Task: estimate the PET-OMat-S (machine-learned potential) result for Mo4Ag [I4/m, No. 87].
Answer: elastic stiffness constant C44 71.76 GPa, VRH Poisson's ratio 0.353, longitudinal sound speed in the polycrystalline material 5.331 km/s, shear sound speed (polycrystalline) 2.540 km/s and Debye temperature (elastic) 336.3 K

Task: estimate the PBEsol result for Sr2RuRhO6 [R-3, No. 148].
Answer: net magnetization 0.29 Bohr magnetons per atom

Q: What does SCAN give for C6H6IAs [P21/m, No. 11] (remark: doubtful: it includes the strain energy of another functional's geometry)?
A: The formation enthalpy is 0.05 eV/atom.

Task: estimate the BEEF-vdW result for ZrWCrC [P-6m2, No. 187].
Answer: N(E) within ~0.2 eV of EF 1.048 states/eV per atom

Task: estimate the PBEsol result for AgCd2AlSe4 [I-42m, No. 121] (remark: doubtful).
Answer: static εr 10.7

Q: What does HSE06 give for BiF3 [P63/mmc] (at 2.5 GPa)?
A: The theoretical smallest direct gap is 6.872 eV and the median optical excitation energy is 9.609 eV.

Task: estimate the HSE06 result for WCrPd6 [Pmm2, No. 25] (on the lattice of WCrNi6).
Answer: N(E) within ~0.4 eV of EF 0.348 states/eV per atom and maximum site-projected spin moment 3.164 Bohr magnetons

Q: What does HSE06+D3(BJ) give for InSbSe3 [P3m1, No. 156] (remark: doubtful: it includes the strain energy of another functional's geometry)?
A: The formation enthalpy is -0.44 eV/atom.

Q: What does HISS+SOC give for ordered Hf0.5Zr0.5S2 [P-3m1, No. 164]?
A: The conduction-band effective mass is 0.76 m₀.

Task: estimate the HSE06 result for MgZn5S4Se2 [P3m1] (at 3 GPa).
Answer: volume strain εV -4.225 %

Task: estimate the PBEsol result for CuAuLi8 [I41/a, No. 88] (-1% biaxial strain in the (001) plane).
Answer: N(E) within ~0.4 eV of EF 0.367 states/eV per atom, strain energy Es 0.312 meV atom⁻¹ and mean in-plane stress (negative in compression) -0.357 GPa

Q: What does r2SCAN+SOC give for Cu4In3Bi [Cm, No. 8] (remark: doubtful: it includes the strain energy of another functional's geometry)?
A: The E − E(Pmm2 ordering) is -5.783 meV atom⁻¹.

Task: estimate the r2SCAN+rVV10 result for Ti8Si2C3N [Cm, No. 8].
Answer: volume per atom 12.5 A^3/atom

Task: estimate the HSE06 result for Ag2Te3 [Fdd2] (+1.8% shear strain between [001] and [100]).
Answer: theoretical smallest direct gap 0.950 eV

Q: What does PBEsol give for Ga [R-3m] (-0.75% biaxial strain in the (0001) plane) (remark: doubtful)?
A: The strain energy Es is 0.852 meV atom⁻¹.

Task: estimate the PBEsol result for BaCo2Ge [P63/mmc, No. 194] (at 6 GPa).
Answer: volume per atom 18.7 A^3/atom

Task: estimate the r²SCAN result for Al4V3C6 [R-3m].
Answer: formation enthalpy -0.27 eV/atom

Task: estimate the vdW-DF2 result for NbNi2Si [Fm-3m].
Answer: N(E) within ~0.2 eV of EF 0.544 states/eV per atom and mean magnitude of the group velocity on the Fermi surface 4.266 10⁵ m/s

Q: What does MACE-MPA-0 (machine-learned potential) give for Co2PtAl4 [R-3m, No. 166]?
A: The bulk elastic modulus is 166 GPa.

Task: estimate the HSE06 result for PuB12 (plutonium dodecaboride) [Fm-3m, No. 225] (+3% uniaxial strain along [001]).
Answer: net magnetization 0.36 Bohr magnetons per atom

Task: estimate the MACE-MPA-0+D3(BJ) (machine-learned potential) result for cubic K2TeBr6 [Fm-3m] (-1% uniaxial strain along [001]).
Answer: strain energy Es 0.124 meV atom⁻¹ and uniaxial stress σ (positive in tension) -0.119 GPa

Q: What does MS-B86bl give for Ca3In2Ge4 [C2/m] (remark: doubtful: it includes the strain energy of another functional's geometry)?
A: The formation enthalpy is -0.41 eV/atom.

Task: estimate the MACE-MPA-0 (machine-learned potential) result for Sc2Ni9Ga [P4/mmm, No. 123] (+1.2% biaxial strain in the (001) plane).
Answer: strain energy Es 2.043 meV atom⁻¹ and mean in-plane stress (negative in compression) 2.168 GPa

Task: estimate the MACE-MPA-0 (machine-learned potential) result for In2Al5P5Sb2 [R3m] (remark: without LO-TO splitting).
Answer: highest phonon wavenumber at q = 0 (without LO–TO splitting) 421 cm⁻¹

Q: What does PBEsol give for MgHg6S7 [R3m, No. 160]?
A: The volume per atom is 25.1 A^3/atom.

Task: estimate the r2SCAN+rVV10 result for HfZrOsCo [F-43m, No. 216].
Answer: N(E) within ~0.2 eV of EF 0.368 states/eV per atom, mean magnitude of the group velocity on the Fermi surface 4.762 10⁵ m/s, spin polarisation of the electronic states near the Fermi level 55.34 % and maximum site-projected spin moment 1.493 Bohr magnetons

Task: estimate the MACE-MPA-0 (machine-learned potential) result for Co2NiGeSi2 [P4/mmm, No. 123].
Answer: elastic stiffness constant C11 180.5 GPa, elastic stiffness constant C12 115.4 GPa, elastic stiffness constant C13 79.21 GPa, elastic stiffness constant C33 141.1 GPa and elastic stiffness constant C44 -147.8 GPa

Q: What does PBEsol give for Li2AgAuSb4 [P1, No. 1]?
A: The density ρ is 7.287 g/cm³, the mean NN distance is 2.749 Å, the lattice constant a is 5.767 Å, the unit-cell edge length b is 6.101 Å, the c is 6.157 Å and the average first-shell bond length around the Sb site is 2.908 Å.

Q: What does MACE-MPA-0 (machine-learned potential) give for BaCaSbH [P63mc, No. 186]?
A: The volume per atom is 32.9 A^3/atom.

Q: What does LDA give for MgFeIrSn [F-43m, No. 216]?
A: The N(E) within ~0.2 eV of EF is 0.935 states/eV per atom, the mean magnitude of the group velocity on the Fermi surface is 3.041 10⁵ m/s, the spin polarisation of the electronic states near the Fermi level is -28.77 % and the maximum site-projected spin moment is 0.181 Bohr magnetons.

Q: What does r²SCAN give for Nb4Sn4BiSb3 [I4mm]?
A: The N(E) within ~0.4 eV of EF is 0.288 states/eV per atom.

Task: estimate the HSE06 result for La7YO12 [Pm, No. 6] (+0.8% biaxial strain in the (001) plane).
Answer: theoretical smallest direct gap 4.168 eV, strain energy Es 1.103 meV atom⁻¹ and mean in-plane stress (negative in compression) 1.592 GPa